Q: What does rev-vdW-DF2 give for W2Sn2SSe7 (space group P3m1)?
A: The a is 3.501 angstrom, the c-axis lattice parameter is 25.41 angstrom, the volumetric mass density is 7.325 g/cm^3 and the mean nearest-neighbour distance is 2.635 angstrom.

Task: estimate the revPBE result for trigonal Co2Fe3Mn (space group #164) (+1% biaxial strain in the (0001) plane).
Answer: magnetic moment 2.15 Bohr magnetons per atom